Simulation summary

bixbyite In₂O₃, Cd-on-In substitution, charge +1, spin 1, on the In site with 6 O at a mean 2.19 Å, about C2 symmetry, nucleus: In with 6 O at 2.13 to 2.22 Å, 4.33 Å from the atom with the most spin, mean of 2 alike; DD-PBE0 on HSE06 geometries (remark: a lower, rearranged state exists; the isotropic part lacks core polarization); isotropic ¹¹⁵In hyperfine coupling a -24.0 MHz; axial ¹¹⁵In hyperfine coupling b (A∥ = a + 2b) 0.57 MHz